crystal & symmetry & theory & heat of formation [eV atom⁻¹] \\
\hline
AuRhF4 & Cmmm & r2SCAN+D3(BJ) & -1.22 \\